DFT results

- brownmillerite Sr2In2O5, ε_[100] = -1.6%, uniaxial: DFT-r2SCAN longest O bond length in the first coordination shell 2.640 Å, average strain perpendicular to the loading direction 0.530 %